Computed values

* PtTiZr (space group P4/nmm): DFT (PBEsol) DOS within ~0.2 eV of E<sub>F</sub> 0.621 states/eV per atom
* ordered Ba<sub>0.5</sub>Sr<sub>0.5</sub>Cd<sub>2</sub>InGa (space group Amm2): MS-B86bl DOS within ~0.2 eV of E<sub>F</sub> 0.387 states/eV per atom